Simulation summary

Crystal & Space group & Functional & Theoretical density [g cm⁻³] & Cohesive energy [eV atom⁻¹] \\
\hline
AgTa3O8 & C2/c & r2SCAN & 8.64 & 6.85 \\